Q: What does r2SCAN+U give for MnNb2O6 (Pbcn)?
A: The largest site-resolved magnetic moment is 4.21 μB, the μ_0M_s is 0.00 T and the min(E_non-FM) − EFM is -1 meV per magnetic atom.

Task: estimate the r2SCAN+rVV10 result for monoclinic Cd24Hg7PdTe32 (P2, No. 3).
Answer: largest site-resolved magnetic moment 0.66 μB, μ_0M_s 0.00 T and min(E_non-FM) − EFM -10 meV per magnetic atom

Q: What does HSE06 give for trigonal Ba3Fe3Ge2O14Ta (P321, No. 150) (remark: the magnetic order is undecided)?
A: The largest site-resolved magnetic moment is 3.84 μB, the μ_0M_s is 0.17 T and the min(E_non-FM) − EFM is -16 meV per magnetic atom.

Q: What does HSE06 give for tetragonal Nb7O32Si8Ti (I-42m, No. 121)?
A: The largest site-resolved magnetic moment is 0.79 μB, the μ_0M_s is 0.07 T and the min(E_non-FM) − EFM is -8 meV per magnetic atom.